First-principles data

UB2C (R-3m) was studied in BEEF-vdW, where its DOS near E_F (about ±0.4 eV) equals 0.828 states/eV per atom, its spin polarization P close to the Fermi level equals 43.40 % and its maximum local spin moment equals 1.916 μB.
Al₅N₄As (No. 8) was studied in r2SCAN, where its DOS near E_F (about ±0.4 eV) equals 0.093 states/eV per atom.
Within r2SCAN+SOC, P on the C site (PC) in YbNi₂B₂C (No. 139) (1/5 substitution) is found to have a DOS near E_F (about ±0.4 eV) of 1.569 states/eV per atom.
Ga3BAs4 (P3m1) was studied in WC, where its DOS near E_F (about ±0.4 eV) equals 0.030 states/eV per atom.